Q: What does DFT (LDA) give for LaAuAl (#12)?
A: The computed band gap is 0.00 eV.

Task: estimate the DFT-r2SCAN result for YPt3P (I4mm).
Answer: volume 17.3 Å³ per atom

Q: What does revM11 give for Ca2AuSb (#225)?
A: The computed band gap is 3.68 eV.

Task: estimate the HSEsol+SOC result for TiSnSe4 (C2/m) (+2.4% biaxial strain in the (100) plane).
Answer: density of states within about 0.2 eV of the Fermi level 0.221 states/eV per atom

Q: What does BEEF-vdW give for La2TlTe (#63)?
A: The volume is 34.6 Å³ per atom.

Q: What does MS1 give for Al5BiAs2Se3 (#25)?
A: The electron effective mass is 0.39 electron masses.

Q: What does HSE06+BSE give for Th4N4BrF3 (#107) (remark: doubtful)?
A: The binding energy of the lowest direct exciton is 0.508 eV and the refractive index at 589 nm with excitons is 2.339.

Q: What does rMS-RPBEl give for La2PtPdP2 (#187)?
A: The volume is 21.0 Å³ per atom.

Task: estimate the DFT-r2SCAN result for NiAu2Zn (Pmmm).
Answer: lattice constant a 2.899 Å, lattice constant b 3.507 Å, lattice constant c 5.776 Å, density 14.65 g/cm³ and mean distance to the nearest neighbour 2.686 Å

Task: estimate the DFT-PBEsol result for Ti2W (#12).
Answer: lowest optical phonon at the zone centre (negative if imaginary) 78.93 cm⁻¹

Q: What does SevenNet-0 (machine-learned potential) give for Hf3TiN (#221)?
A: The bulk modulus is 174 GPa.

Q: What does DFT (LDA) give for Ra2ZnSO6 (#225) (remark: without LO-TO splitting)?
A: The highest zone-center phonon is 621 cm⁻¹.